Calculated properties

- amorphous In-Ga-Zn oxide (In:Ga:Zn = 1:3:2), O atom (bonded to 2 Ga and 1 Zn; 3.10 Å from the defect) at an O vacancy holding one H (charge +1; as H on metal; the missing O was bonded to 2 Ga and 1 Zn; nearest metals Ga at 2.0 Å, Ga at 2.0 Å, Zn at 2.9 Å, Ga at 3.2 Å and Ga at 3.3 Å): HSE06 on r²SCAN geometries (remark: such values missed their lab check; a learned potential made the glass) ¹⁷O quadrupolar coupling constant C_Q 5.55 MHz
- GeH(OH)2-GeH3 + HO2⁻ reaction (aqueous Ge-Ge oxidation, cluster model of Ge), 3 additional explicit water molecules, 1 M etchant, stepwise oxidation: ωB97M-V/SMD//B3LYP-D4 (remark: this method missed its lab check; probably too high, as this functional overestimates saddles with a long O-O bond) second transition-state free energy at 25 °C for germanium–oxygen bond formation with hydrogen transfer and cleavage of the Ge–Ge and O–O bonds, referenced to infinitely separated reactants 83.7 kJ/mol
- gas-phase dissociative electron attachment e⁻ + Ti(OtBu)2 → Ti(OtBu)⁻ + OtBu: r²SCAN-D4//ωB97X-D3(BJ) (remark: not checked against measurements) E_th (thermochemical, 0 K) 4.36 eV
- As in place of one Ti atom 4.2 Å below the Al-terminated γ-TiAl(110) surface, indices of the four-atom cell: BEEF-vdW on rescaled rev-vdW-DF2 geometries (remark: the same calculation in rev-vdW-DF2 missed its lab check on pure metals) reaction energy of As-for-Ti substitution by AsH3 gas, with 3/2 H2(g) and solid Ti as by-products -0.48 eV
- bare NiSi(010), in the setting Pnma, whose b is the shortest axis, C atom (bonded to H and 2 C, and to Si of the surface) of intact adsorbed MgCp2, coverage 0.89 per nm²: RPBE ΔSCF on r²SCAN+rVV10 geometries (remark: its lab check passed, but had no case like this; the thin slab distorts; the surface is metastable, as it has a lower form; partly dissociated, with a bond stretched by over 18%; at best metastable, as a reacted form is lower) C 1s XPS peak position on a Fermi-referenced binding-energy scale calibrated with one measured line 284.37 eV
- amorphous InGaZnO4, O vacancy (charge +1; the missing O was bonded to 1 In, 1 Ga and 2 Zn; nearest metals Ga at 1.8 Å, Zn at 2.1 Å, Zn at 2.1 Å, In at 2.7 Å and In at 3.2 Å): HSE06 on r²SCAN geometries (remark: not checked against measurements; a learned potential made the glass; this form is never the stable one in HSE06) In, Ga and H hyperfine-induced ESR width (SD of the full spectrum about its centre) 50.2 mT, square root of the second central moment of the full EPR spectrum due to In, Ga and H hyperfine interactions without the nucleus contributing most 8.1 mT, unpaired-spin participation ratio relative to the cell size (about 170 atoms) 0.046
- AlMe3 adsorbed on AlN(10-10), with one OH on each top Al and one H on each top N, adsorbed as the whole molecule, 1.08 per square nanometre: r²SCAN+rVV10 (remark: not checked against measurements; the surface is metastable, as it has a lower form) adsorption energy referenced to ½ (AlMe3)2 -0.89 eV
- 6-layer stack of H-MoTe2 in AbA BcB AbA BcB AbA BcB stacking, registry given bottom first, anions in caps: optB86b-vdW (remark: not checked against measurements) calculated E_gap 0.83 eV
- 4H-SiC (P63mc), Sr on Si's site, on the 2a site with 4 C neighbours at a mean 1.88 Å: HSE photoluminescence linewidth at 300 K for recombination of a valence-band hole with the defect in charge state -2 0.43 eV
- hydroxylated monoclinic ZrO2(-111) with 4.5 bridging OH nm⁻², reaction [C4H8O]H* + Ru(EtCp)2 → [C4H8O]Ru(EtCp)* + EtCpH (Ru(EtCp)2 = bis(ethylcyclopentadienyl)ruthenium) at a full inhibitor layer of butanal (bound by butanal + H* → C4H9O*; 3.0 per nm²), less one molecule per cell,, 1.33 nm² periodic slab model: rev-vdW-DF2//r²SCAN+rVV10 (remark: not checked against measurements) ΔE, separated reactants → adsorbed products 1.27 eV
- gaseous W(CO)4(PH3), name: tetracarbonyl(phosphine)tungsten: ωB97M-V//ωB97X-D3(BJ) C 2p component of the MO hosting the attached electron after geometry relaxation of the anion 39 %, W 5d component of the MO hosting the attached electron after geometry relaxation of the anion 22 %, O 2p component of the MO hosting the attached electron after geometry relaxation of the anion 16 %, W 6s component of the MO hosting the attached electron after geometry relaxation of the anion 4 %, portion of the geometry-optimised anion's extra-electron orbital falling outside the shells occupied in the free atoms 8 %, r.m.s. radius of the attached electron's orbital in the geometry-optimised anion 2.2 Å
- TaBr4 adsorbed on N-terminated ε-TaN(10-11): rev-vdW-DF2 (remark: this method missed its lab check on binding energies; some starts fell apart, so it may be short-lived) adsorption free energy in the harmonic approximation at 200 °C and 10 Pa -3.95 eV, adsorption free energy in the harmonic approximation at 300 °C and 10 Pa -3.65 eV, adsorption free energy in the harmonic approximation at 400 °C and 10 Pa -3.35 eV